Simulation summary

HSE gives interstitial H near the interface of SiO2 on Si(001) (model 3) (8.3 Å into the Si from interface 1, bonded to 2 Si at charge +1, bonded to 1 Si at charge -1) (remark: one site in one model; shallow levels aren't counted) a preferred charge state for a Fermi level at the Si valence-band edge of 1 e and a q at EF = E_CBM of Si of -1 e.